DFT results

r2SCAN gives an O atom (neighbours In at 2.06 Å (which has 4 O), In at 2.12 Å (5 O), In at 2.15 Å (6 O); 2.56 Å from the defect) at an O vacancy with one H 2.3 Å away (charge 0; as H on metal; the missing O was bonded to 3 In; the metals nearest to the vacant site are In at 1.9 Å, In at 2.1 Å, In at 2.2 Å, In at 2.9 Å and In at 3.3 Å) in amorphous In-Zn-O with In:Zn = 5:1 (remark: a learned potential made the glass; it may ionize in a larger cell; this form is never the stable one in HSE06) a l = 0 component of the spin population in the atom's PAW augmentation sphere of 0.007 electrons and a p-projected spin density integrated over the atomic PAW sphere of 0.079 electrons.
LAK on r²SCAN geometries gives a Zn atom (neighbours O at 1.90, 1.95, 1.97 and 2.16 Å; nearest metal Ga at 2.71 Å; 4.21 Å from the defect) at an O vacancy holding one H (charge 0; as H on metal; the missing O was bonded to 3 Ga and 1 Zn; nearest metals Ga at 1.7 Å, Ga at 1.9 Å, Ga at 2.5 Å, Zn at 2.7 Å and Ga at 3.6 Å) in non-crystalline In–Ga–Zn oxide with [In]:[Ga]:[Zn] = 1:4:1 (remark: a learned potential made the glass; it may ionize in a larger cell; this form is never the stable one in HSE06) a l = 0 component of the spin population in the atom's PAW augmentation sphere of 0.002 electrons, a p-projected spin density integrated over the atomic PAW sphere of 0.005 electrons and a d contribution to the atomic spin moment inside the PAW sphere of 0.012 electrons.
r2SCAN gives an H atom (neighbours Ga at 1.64 Å (which has 3 O), Ga at 1.73 Å (3 O); nearest O at 2.31 and 2.55 Å) at an O vacancy holding one H (charge 0; as H on metal; the missing O was bonded to 2 Ga and 1 Zn; nearest metals Ga at 1.9 Å, Ga at 2.1 Å, Zn at 2.5 Å, Zn at 2.8 Å and Zn at 2.8 Å) in amorphous Ga-Zn-O with Ga:Zn = 1:5 (remark: a learned potential made the glass; it may ionize in a larger cell; this form is never the stable one in HSE06) a l = 0 component of the spin population in the atom's PAW augmentation sphere of 0.002 electrons.
LAK on r²SCAN geometries gives an O atom (neighbours In at 2.05 Å (which has 3 O), In at 2.06 Å (5 O), In at 2.09 Å (4 O); 4.13 Å from the defect) at an O vacancy (charge +1; the missing O was bonded to 2 In and 1 Zn; nearest metals In at 2.1 Å, Zn at 2.4 Å, Zn at 2.8 Å, Zn at 3.7 Å and Ga at 4.0 Å) in low-density amorphous structure of InGaZnO4 at 4.75 grams per cubic centimetre (remark: a learned potential made the glass; this form is never the stable one in HSE06) a l = 0 component of the spin population in the atom's PAW augmentation sphere of 0.006 electrons and a p-projected spin density integrated over the atomic PAW sphere of 0.062 electrons.
LAK on r²SCAN geometries gives an H atom (neighbours In at 1.86 Å (which has 5 O), In at 1.93 Å (5 O); nearest O at 2.47 and 2.51 Å) at an O vacancy with one H 3.3 Å away (charge 0; as H on metal; the missing O was bonded to 3 In; the metals nearest to the vacant site are In at 1.6 Å, In at 2.1 Å, In at 2.4 Å, In at 3.1 Å and In at 3.8 Å) in amorphous-phase In2O3 (remark: a learned potential made the glass; this form is never the stable one in HSE06) a l = 0 component of the spin population in the atom's PAW augmentation sphere of 0.003 electrons.
LAK on r²SCAN geometries gives an In atom (neighbours O at 2.11, 2.19, 2.19, 2.26, 2.29 and 2.35 Å; nearest metal Ga at 3.12 Å; 4.2 Å from the defect) at an O vacancy with one H 3.7 Å away (charge 0; as H on metal; the missing O was bonded to 1 In and 2 Ga; the metals nearest to the vacant site are In at 1.7 Å, Ga at 1.8 Å, In at 2.7 Å, Ga at 2.8 Å and Ga at 3.2 Å) in non-crystalline In–Ga–Zn oxide with [In]:[Ga]:[Zn] = 1:2:1 (remark: a learned potential made the glass; it may ionize in a larger cell; this form is never the stable one in HSE06) a l = 0 component of the spin population in the atom's PAW augmentation sphere of 0.005 electrons, a p-projected spin density integrated over the atomic PAW sphere of 0.002 electrons and a d contribution to the atomic spin moment inside the PAW sphere of 0.000 electrons.
HSE06 on r²SCAN geometries gives an O atom (neighbours Ga at 1.85 Å (which has 4 O), Zn at 2.00 Å (5 O), In at 2.24 Å (5 O); 2.35 Å from the defect) at an O vacancy with one H 4.0 Å away (charge 0; as H on metal; the missing O was bonded to 3 In and 1 Ga; the metals nearest to the vacant site are In at 1.8 Å, In at 1.9 Å, In at 2.5 Å, In at 3.3 Å and In at 3.4 Å) in amorphous In-Ga-Zn oxide (In:Ga:Zn = 4:1:1) (remark: a learned potential made the glass; it may ionize in a larger cell; this form is never the stable one in HSE06) a l = 0 component of the spin population in the atom's PAW augmentation sphere of 0.007 electrons and a p-projected spin density integrated over the atomic PAW sphere of 0.060 electrons.
LAK on r²SCAN geometries gives a Zn atom (neighbours O at 2.00, 2.03, 2.13, 2.18 and 2.23 Å; nearest metal Zn at 2.59 Å; 1.83 Å from the defect) at an O vacancy with one H 2.7 Å away (charge 0; as H on metal; the missing O was bonded to 1 In and 3 Zn; the metals nearest to the vacant site are Zn at 1.8 Å, Zn at 1.9 Å, Zn at 1.9 Å, In at 2.6 Å and In at 2.9 Å) in amorphous In-Zn-O with In:Zn = 1:2 (remark: a learned potential made the glass; it may ionize in a larger cell; this form is never the stable one in HSE06) a l = 0 component of the spin population in the atom's PAW augmentation sphere of 0.005 electrons, a p-projected spin density integrated over the atomic PAW sphere of 0.009 electrons and a d contribution to the atomic spin moment inside the PAW sphere of 0.014 electrons.
r2SCAN gives a Ga atom (neighbours O at 1.78, 1.83, 1.87 and 1.88 Å; nearest metal Ga at 2.98 Å; 7.32 Å from the defect) at an O vacancy holding one H (charge 0; as H on metal; the missing O was bonded to 3 Ga; nearest metals Ga at 1.9 Å, Ga at 1.9 Å, Ga at 2.5 Å, Ga at 3.3 Å and Ga at 3.5 Å) in amorphous In-Ga-O with In:Ga = 1:5 (remark: a learned potential made the glass; this form is never the stable one in HSE06) a l = 0 component of the spin population in the atom's PAW augmentation sphere of 0.003 electrons, a p-projected spin density integrated over the atomic PAW sphere of 0.004 electrons and a d contribution to the atomic spin moment inside the PAW sphere of 0.001 electrons.
r2SCAN gives a Ga atom (neighbours O at 1.83, 1.83, 1.86 and 1.88 Å; nearest metal In at 3.18 Å; 7.27 Å from the defect) at an O vacancy (charge +1; the missing O was bonded to 2 Ga and 1 Zn; nearest metals Ga at 1.9 Å, Zn at 2.3 Å, Ga at 2.4 Å, Zn at 3.1 Å and Ga at 3.5 Å) in amorphous In-Ga-Zn oxide (In:Ga:Zn = 1:1:2) (remark: a learned potential made the glass; this form is never the stable one in HSE06) a l = 0 component of the spin population in the atom's PAW augmentation sphere of 0.006 electrons, a p-projected spin density integrated over the atomic PAW sphere of 0.008 electrons and a d contribution to the atomic spin moment inside the PAW sphere of 0.001 electrons.
LAK on r²SCAN geometries predicts that an O atom (neighbours Zn at 1.89 Å (which has 4 O), Zn at 1.91 Å (4 O), In at 2.19 Å (6 O), Zn at 2.45 Å (5 O); 3.4 Å from the defect) at an O vacancy holding one H (charge 0; as H on metal; the missing O was bonded to 1 In and 2 Zn; nearest metals Zn at 1.9 Å, In at 2.2 Å, Zn at 2.2 Å, In at 2.8 Å and Zn at 3.1 Å) in non-crystalline In–Ga–Zn oxide with [In]:[Ga]:[Zn] = 2:1:3 (remark: a learned potential made the glass; it may ionize in a larger cell; this form is never the stable one in HSE06) has a l = 0 component of the spin population in the atom's PAW augmentation sphere of 0.003 electrons and a p-projected spin density integrated over the atomic PAW sphere of 0.040 electrons.
r2SCAN predicts that a Zn atom (neighbours O at 1.90, 1.92 and 1.93 Å; nearest metal Ga at 3.20 Å; 2.56 Å from the defect) at an O vacancy holding one H (charge 0; as H on metal; the missing O was bonded to 2 Ga and 2 Zn; nearest metals Zn at 1.8 Å, Ga at 2.1 Å, Zn at 2.6 Å, Ga at 2.8 Å and Zn at 3.1 Å) in amorphous Ga-Zn-O with Ga:Zn = 1:1 (remark: a learned potential made the glass; it may ionize in a larger cell; this form is never the stable one in HSE06) has a l = 0 component of the spin population in the atom's PAW augmentation sphere of 0.019 electrons, a p-projected spin density integrated over the atomic PAW sphere of 0.006 electrons and a d contribution to the atomic spin moment inside the PAW sphere of 0.000 electrons.
HSE06 on r²SCAN geometries predicts that a Ga atom (neighbours O at 1.84, 1.85 and 1.92 Å; nearest metal In at 2.98 Å; 1.63 Å from the defect) with the most spin in its sphere at an O vacancy with one H 2.9 Å away (charge 0; as H on metal; the missing O was bonded to 2 In, 1 Ga and 1 Zn; the metals nearest to the vacant site are Ga at 1.6 Å, In at 2.2 Å, In at 2.3 Å, Zn at 2.4 Å and Ga at 3.2 Å) in non-crystalline In–Ga–Zn oxide with [In]:[Ga]:[Zn] = 3:1:1 (remark: a learned potential made the glass; the structure isn't a minimum in HSE06; it may ionize in a larger cell; this form is never the stable one in HSE06) has a l = 0 component of the spin population in the atom's PAW augmentation sphere of 0.131 electrons, a p-projected spin density integrated over the atomic PAW sphere of 0.115 electrons and a d contribution to the atomic spin moment inside the PAW sphere of 0.004 electrons.
HSE06 on r²SCAN geometries predicts that an O atom (neighbours Ga at 1.91 Å (which has 4 O), In at 2.05 Å (4 O), In at 2.19 Å (5 O); 3.4 Å from the defect) at an O vacancy with one H 3.4 Å away (charge 0; as H on metal; the missing O was bonded to 3 In and 1 Ga; the metals nearest to the vacant site are In at 1.6 Å, Ga at 2.2 Å, In at 2.3 Å, In at 3.3 Å and Ga at 3.6 Å) in amorphous In-Ga-O with In:Ga = 1:1 (remark: a learned potential made the glass; this form is never the stable one in HSE06) has a l = 0 component of the spin population in the atom's PAW augmentation sphere of 0.005 electrons and a p-projected spin density integrated over the atomic PAW sphere of 0.056 electrons.
HSE06 on r²SCAN geometries gives an O atom (neighbours Zn at 2.09 Å (which has 5 O), Zn at 2.14 Å (5 O), In at 2.22 Å (6 O), In at 2.25 Å (5 O); 2.76 Å from the defect) at an O vacancy with one H 3.6 Å away (charge 0; as H on metal; the missing O was bonded to 3 In; the metals nearest to the vacant site are In at 2.0 Å, In at 2.0 Å, In at 2.7 Å, In at 3.4 Å and In at 3.5 Å) in amorphous In-Zn-O with In:Zn = 2:1 (remark: a learned potential made the glass; it may ionize in a larger cell; this form is never the stable one in HSE06) a l = 0 component of the spin population in the atom's PAW augmentation sphere of 0.005 electrons and a p-projected spin density integrated over the atomic PAW sphere of 0.045 electrons.
r2SCAN gives an In atom (neighbours O at 2.04, 2.10 and 2.12 Å; nearest metal Ga at 3.12 Å; 1.94 Å from the defect) with the most spin in its sphere at an O vacancy holding one H (charge 0; as H on metal; the missing O was bonded to 2 In and 2 Zn; nearest metals In at 1.9 Å, Zn at 2.2 Å, In at 2.3 Å, Zn at 2.3 Å and In at 3.3 Å) in non-crystalline In–Ga–Zn oxide with [In]:[Ga]:[Zn] = 4:2:3 (remark: a learned potential made the glass; this form is never the stable one in HSE06) a l = 0 component of the spin population in the atom's PAW augmentation sphere of 0.112 electrons, a p-projected spin density integrated over the atomic PAW sphere of 0.083 electrons and a d contribution to the atomic spin moment inside the PAW sphere of 0.003 electrons.
r2SCAN gives an H atom (neighbours Ga at 1.62 Å (which has 3 O), Zn at 1.82 Å (3 O); nearest O at 2.81 and 2.84 Å) at an O vacancy holding one H (charge 0; as H on metal; the missing O was bonded to 1 Ga and 3 Zn; nearest metals Ga at 1.7 Å, Zn at 2.0 Å, Zn at 2.8 Å, Zn at 3.1 Å and Ga at 3.5 Å) in amorphous Ga-Zn-O with Ga:Zn = 1:2 (remark: a learned potential made the glass; the structure isn't a minimum in HSE06; it may ionize in a larger cell; this form is never the stable one in HSE06) a l = 0 component of the spin population in the atom's PAW augmentation sphere of 0.001 electrons.
r2SCAN gives an O atom (neighbours Ga at 1.99 Å (which has 6 O), Ga at 2.01 Å (4 O), Zn at 2.08 Å (4 O), Ga at 2.17 Å (5 O); 2.62 Å from the defect) at an O vacancy (charge +1; the missing O was bonded to 2 Ga and 1 Zn; nearest metals Ga at 1.7 Å, Ga at 1.8 Å, Zn at 2.1 Å, Zn at 3.1 Å and Ga at 3.3 Å) in amorphous Ga-Zn oxide (Ga:Zn = 2:1) (remark: a learned potential made the glass; this form is never the stable one in HSE06) a l = 0 component of the spin population in the atom's PAW augmentation sphere of 0.010 electrons and a p-projected spin density integrated over the atomic PAW sphere of 0.092 electrons.
HSE06 on r²SCAN geometries gives an O atom (neighbours Ga at 1.87 Å (which has 5 O), In at 2.23 Å (6 O), In at 2.27 Å (6 O), In at 2.53 Å (4 O); 2.65 Å from the defect) at an O vacancy holding one H (charge 0; as H on metal; the missing O was bonded to 2 In and 1 Ga; nearest metals In at 2.0 Å, Ga at 2.2 Å, Ga at 2.9 Å, In at 3.3 Å and In at 3.6 Å) in amorphous In-Ga oxide (In:Ga = 3:1) (remark: a learned potential made the glass; it may ionize in a larger cell; this form is never the stable one in HSE06) a l = 0 component of the spin population in the atom's PAW augmentation sphere of 0.009 electrons and a p-projected spin density integrated over the atomic PAW sphere of 0.042 electrons.
HSE06 on r²SCAN geometries predicts that an In atom (neighbours O at 2.07, 2.08, 2.13, 2.14 and 2.18 Å; nearest metal Zn at 2.82 Å; 5.03 Å from the defect) at an O vacancy holding one H (charge 0; as H on metal; the missing O was bonded to 2 In and 1 Zn; nearest metals Zn at 2.0 Å, In at 2.1 Å, In at 2.6 Å, Zn at 2.8 Å and Zn at 3.0 Å) in amorphous In-Zn-O with In:Zn = 1:5 (remark: a learned potential made the glass; it may ionize in a larger cell; this form is never the stable one in HSE06) has a l = 0 component of the spin population in the atom's PAW augmentation sphere of 0.003 electrons, a p-projected spin density integrated over the atomic PAW sphere of 0.003 electrons and a d contribution to the atomic spin moment inside the PAW sphere of 0.001 electrons.
r2SCAN predicts that an O atom (neighbours Zn at 1.91 Å (which has 3 O), In at 2.23 Å (6 O), In at 2.24 Å (6 O); 2.44 Å from the defect) at an O vacancy with one H 3.3 Å away (charge 0; as H on metal; the missing O was bonded to 1 In, 1 Ga and 1 Zn; the metals nearest to the vacant site are In at 1.7 Å, Zn at 2.1 Å, In at 2.2 Å, Ga at 3.4 Å and In at 3.5 Å) in non-crystalline In–Ga–Zn oxide with [In]:[Ga]:[Zn] = 2:1:2 (remark: a learned potential made the glass; this form is never the stable one in HSE06) has a l = 0 component of the spin population in the atom's PAW augmentation sphere of 0.003 electrons and a p-projected spin density integrated over the atomic PAW sphere of 0.050 electrons.
r2SCAN predicts that a Ga atom (neighbours O at 1.88, 1.88 and 1.94 Å; H at 1.61 and 2.03 Å; nearest metal Ga at 3.00 Å; 1.61 Å from the defect) at an O vacancy holding two H (charge +1; as two H on metals; the missing O was bonded to 2 Ga and 1 Zn; nearest metals Ga at 1.8 Å, Ga at 2.2 Å, Zn at 2.3 Å, Ga at 2.9 Å and Ga at 3.2 Å) in amorphous Ga-Zn-O with Ga:Zn = 5:1 (remark: a learned potential made the glass; the structure isn't a minimum in HSE06; this form is never the stable one in HSE06) has a l = 0 component of the spin population in the atom's PAW augmentation sphere of -0.010 electrons, a p-projected spin density integrated over the atomic PAW sphere of 0.000 electrons and a d contribution to the atomic spin moment inside the PAW sphere of 0.022 electrons.
r2SCAN gives an In atom (neighbours O at 2.05, 2.06, 2.13, 2.17 and 2.20 Å; nearest metal In at 3.38 Å; 5.12 Å from the defect) at an O vacancy with one H 2.7 Å away (charge 0; as H on metal; the missing O was bonded to 1 In, 1 Ga and 2 Zn; the metals nearest to the vacant site are Ga at 1.7 Å, In at 2.0 Å, Zn at 2.8 Å, Zn at 3.0 Å and Zn at 3.0 Å) in non-crystalline In–Ga–Zn oxide with [In]:[Ga]:[Zn] = 3:1:2 (remark: a learned potential made the glass; it may ionize in a larger cell; this form is never the stable one in HSE06) a l = 0 component of the spin population in the atom's PAW augmentation sphere of 0.004 electrons, a p-projected spin density integrated over the atomic PAW sphere of 0.002 electrons and a d contribution to the atomic spin moment inside the PAW sphere of 0.001 electrons.
LAK on r²SCAN geometries predicts that an In atom (neighbours O at 2.10, 2.11, 2.13, 2.21 and 2.29 Å; nearest metal Zn at 3.19 Å; 4.59 Å from the defect) at an O vacancy holding one H (charge 0; as H on metal; the missing O was bonded to 1 Ga and 3 Zn; nearest metals Zn at 1.5 Å, Zn at 1.9 Å, Zn at 2.3 Å, Ga at 2.5 Å and In at 3.6 Å) in non-crystalline In–Ga–Zn oxide with [In]:[Ga]:[Zn] = 1:3:6 (remark: a learned potential made the glass; it may ionize in a larger cell; this form is never the stable one in HSE06) has a l = 0 component of the spin population in the atom's PAW augmentation sphere of 0.006 electrons, a p-projected spin density integrated over the atomic PAW sphere of 0.004 electrons and a d contribution to the atomic spin moment inside the PAW sphere of 0.001 electrons.